Calculated properties

We ran DFT (PBE) on Na4GeCS6 (Cm) and found that its mean first-shell distance at the Na site is 2.854 angstrom.
We ran DFT (PBE) on Na6STeCl2 (C2) and found that its mean first-shell distance at the Na site is 3.121 angstrom.